Simulation summary

* PS9Se2Ta2W4 in P1, #1, near pair: HSE06+D3(BJ) (remark: doubtful: it includes the strain energy of another functional's geometry) pairwise interaction energy ΔE_int (positive = repulsive) -0.764 eV
* orthorhombic antimony triselenide in Pnma, #62, 2D sheet, 2-layer stack: HSE06@PBE electron affinity (EA) 4.10 eV [observed: Sb2Se3 (Pnma): electron affinity = 4.15 eV]